A free-standing 0.73 nm thick (100) film of OsSi (space group Pm-3m) (5 atomic layers, both faces Si-terminated) was studied in DFT-r2SCAN (remark: not checked against measurements; magnetic here, unlike the bulk, perhaps spuriously), where its per-atom excess energy E_exc vs. bulk (0 K, extra atoms vs. diamond Si) equals 0.494 eV/atom and its nominal-area surface energy γ (0 K, excess atoms at the chemical potential of bulk Si in the diamond structure) equals 2.29 J m⁻².
A free-standing 1.89 nm thick (110) film of HfSi2 (space group Cmcm) (32 atomic layers, both faces Si-terminated and cut 0.38 Å above the next Si layer) was studied in DFT-r2SCAN (remark: not checked against measurements), where its per-atom excess energy E_exc vs. bulk (0 K, extra atoms vs. diamond Si) equals 0.179 eV/atom and its nominal-area surface energy γ (0 K, excess atoms at the chemical potential of bulk Si in the diamond structure) equals 1.67 J m⁻².
An unsupported (100) film with a thickness of 0.45 nm, made of TaC (space group Fm-3m, cubic) (thickness of 2 atomic planes) was studied in RPBE on rescaled r2SCAN geometries (remark: not checked against measurements), where its formation energy per atom relative to the parent bulk crystal at 0 K equals 0.478 eV/atom and its excess energy per unit nominal surface area at 0 K equals 1.52 J m⁻².
A freestanding NW (wire axis ∥ [2-1-10], D = 0.85 nm) of Al3Ir (space group P63/mmc, hexagonal) (modeled as a periodic Al12Ir4 cell of 16 atoms) was studied in DFT-r2SCAN (remark: not checked against measurements; partly reconstructed from the ideal cut), where its formation energy per atom relative to the parent bulk crystal at 0 K equals 0.720 eV/atom and its excess energy per unit nominal surface area at 0 K equals 1.61 J m⁻².